Simulation summary

gaseous BCl3(NH3), name: amminetrichloroboron by G0W0@ωB97X-D3(BJ)//ωB97X-D3(BJ) → vertical ionization energy from occupied level 7 (counted from the HOMO, degenerate levels as one) 18.5 eV, vertical ionization energy from occupied level 8 (counted from the HOMO, degenerate levels as one) 19.9 eV
an extra Y atom in fluorosilicate glass (SiOF) with 7% F, charge +3, Fermi level at mid-gap, mean over cells' lowest sites by PBEsol on r2SCAN geometries (remark: not checked against measurements; the glass is a bond-switching model) → solution energy with respect to elemental bulk Y 1.09 eV, solution energy relative to a free yttrium atom -3.53 eV
CH3CH2I* → CH2CH2I* + H* on Cp-precovered Rh(111) (1.9 Cp/nm²), surface cell area 1.57 nm² by RPBE//rev-vdW-DF2 (remark: not checked against measurements; an adsorbed state may be short-lived) → reaction energy E_rxn, non-interacting separate adsorbates 0.34 eV
surface reaction CoCl* ⟶ Co* + Cl* on the Co/Si-terminated CoSi2(110) slab by harmonic transition-state theory on rev-vdW-DF2 (remark: this method missed its lab check on barriers) → log10 kf(200 °C) in s⁻¹ 11.8, log10 kf(300 °C) in s⁻¹ 11.8, log10 kf(400 °C) in s⁻¹ 11.9, log10 of the site-normalized backward rate constant in s⁻¹ at unit coverages, 300 °C 8.0